With r2SCAN meta-GGA, we obtain for an O atom (bonded to 3 In and 1 Zn; 2.84 Å from the defect) at interstitial H (charge -1; as a hydroxyl; nearest metals In at 2.5 Å, In at 2.7 Å, In at 2.8 Å, In at 2.8 Å and In at 3.1 Å) in amorphous In-Zn oxide (In:Zn = 1:1) (remark: not checked against measurements; a learned potential made the glass; it may ionize in a larger cell; metals trap two of the electrons, and in HSE06 such forms are almost never as stable as charge +1; without the cell's charged background, about 0.2 eV higher per unit of positive charge; with the core hole its sign may differ) an O 1s binding energy shift in the initial-state approximation, relative to the O mean in the pristine film of 0.01 eV and an O 1s binding energy shift without final-state effects, relative to the same atom in the absence of the defect of -0.24 eV.
Calculations on an O atom (bonded to 3 In and 1 Zn; 2.89 Å from the defect) at an O vacancy holding two H (charge +2; as one H on metal and a hydroxyl; the missing O was bonded to 2 In and 1 Ga; nearest metals Ga at 1.7 Å, In at 2.3 Å, In at 2.9 Å, In at 3.3 Å and Zn at 3.4 Å) in amorphous InGaZnO_x (In/Ga/Zn molar ratio 3/1/1) with r2SCAN meta-GGA (remark: not checked against measurements; a learned potential made the glass; includes a lasting rearrangement of the glass; without the cell's charged background, about 0.2 eV higher per unit of positive charge; with the core hole its sign may differ) yield an O 1s binding energy shift in the initial-state approximation, relative to the O mean in the pristine film of 0.50 eV and an O 1s binding energy shift without final-state effects, relative to the same atom in the absence of the defect of 0.55 eV.
Calculations on an O atom (bonded to 1 In and 3 Zn; 2.48 Å from the defect) at an O vacancy (charge 0; the missing O was bonded to 1 In and 3 Zn; nearest metals Zn at 1.6 Å, In at 1.6 Å, Zn at 2.2 Å, Zn at 2.8 Å and In at 3.3 Å) in amorphous In-Zn-O with In:Zn = 1:2 with r2SCAN meta-GGA (remark: not checked against measurements; a learned potential made the glass; it may ionize in a larger cell; with the core hole its sign may differ) yield an O 1s binding energy shift in the initial-state approximation, relative to the O mean in the pristine film of 0.42 eV and an O 1s binding energy shift without final-state effects, relative to the same atom in the absence of the defect of 0.45 eV.
With r2SCAN meta-GGA, we obtain for an O atom (bonded to 1 In and 2 Ga; 3.52 Å from the defect) at an O vacancy holding one H (charge +1; as H on metal; the missing O was bonded to 1 In and 2 Ga; nearest metals Ga at 1.7 Å, In at 2.1 Å, Ga at 2.3 Å, Ga at 3.2 Å and Ga at 3.4 Å) in amorphous In-Ga-O with In:Ga = 1:5 (remark: not checked against measurements; a learned potential made the glass; without the cell's charged background, about 0.2 eV higher per unit of positive charge; with the core hole its sign may differ) an O 1s binding energy shift in the initial-state approximation, relative to the O mean in the pristine film of 0.27 eV and an O 1s binding energy shift without final-state effects, relative to the same atom in the absence of the defect of 0.06 eV.
Calculations on an O atom (bonded to 2 In, 1 Ga and 1 Zn; 3.49 Å from the defect) at an O vacancy (charge 0; the missing O was bonded to 2 In, 1 Ga and 1 Zn; nearest metals Zn at 1.7 Å, Ga at 2.0 Å, In at 2.4 Å, In at 2.6 Å and Ga at 3.2 Å) in amorphous InGaZnO_x (In/Ga/Zn molar ratio 4/1/1) with r2SCAN meta-GGA (remark: not checked against measurements; a learned potential made the glass; with the core hole its sign may differ) yield an O 1s binding energy shift in the initial-state approximation, relative to the O mean in the pristine film of 0.63 eV and an O 1s binding energy shift without final-state effects, relative to the same atom in the absence of the defect of 0.08 eV.
Calculations on an O atom (bonded to 4 Zn; 3.09 Å from the defect) at interstitial H (charge -1; as H on metal; nearest metals Zn at 1.6 Å, Zn at 1.7 Å, Zn at 2.9 Å, Zn at 3.2 Å and Zn at 3.2 Å) in amorphous In-Zn-O with In:Zn = 1:5 with r2SCAN meta-GGA (remark: not checked against measurements; a learned potential made the glass; usually not the lowest form at this charge; includes a lasting rearrangement of the glass; without the cell's charged background, about 0.2 eV higher per unit of positive charge; with the core hole its sign may differ) yield an O 1s binding energy shift in the initial-state approximation, relative to the O mean in the pristine film of -0.34 eV and an O 1s binding energy shift without final-state effects, relative to the same atom in the absence of the defect of 0.06 eV.
With r2SCAN meta-GGA, we obtain for an O atom (bonded to 1 In and 2 Ga; 3.15 Å from the defect) at interstitial H (charge -1; as a hydroxyl; nearest metals Ga at 2.4 Å, In at 2.7 Å, Ga at 2.8 Å, Ga at 3.1 Å and Ga at 3.2 Å) in amorphous In-Ga-O with In:Ga = 1:2 (remark: not checked against measurements; a learned potential made the glass; metals trap two of the electrons, and in HSE06 such forms are almost never as stable as charge +1; includes a lasting rearrangement of the glass; without the cell's charged background, about 0.2 eV higher per unit of positive charge; with the core hole its sign may differ) an O 1s binding energy shift in the initial-state approximation, relative to the O mean in the pristine film of -0.06 eV and an O 1s binding energy shift without final-state effects, relative to the same atom in the absence of the defect of 0.16 eV.
With r2SCAN meta-GGA, we obtain for an O atom (bonded to 2 In and 1 Ga; 2.52 Å from the defect) at an O vacancy (charge +2; the missing O was bonded to 3 In and 1 Ga; nearest metals In at 2.1 Å, In at 2.2 Å, In at 2.6 Å, Ga at 2.6 Å and In at 3.6 Å) in amorphous In-Ga oxide (In:Ga = 3:1) (remark: not checked against measurements; a learned potential made the glass; without the cell's charged background, about 0.2 eV higher per unit of positive charge; with the core hole its sign may differ) an O 1s binding energy shift in the initial-state approximation, relative to the O mean in the pristine film of 0.10 eV and an O 1s binding energy shift without final-state effects, relative to the same atom in the absence of the defect of 0.34 eV.